First-principles data

According to DFT-HSE06, Cd6BeS3Te4 (R3m, #160) has a volume of 29.0 Å³ per atom.